First-principles data

1. CsRbLi2Cd2Te4 [C222]: MS2 (remark: doubtful: it includes the strain energy of another functional's geometry) ΔE_mix vs. I-4m2 CsLiCdTe2 and I-4m2 RbLiCdTe2 1.459 meV per atom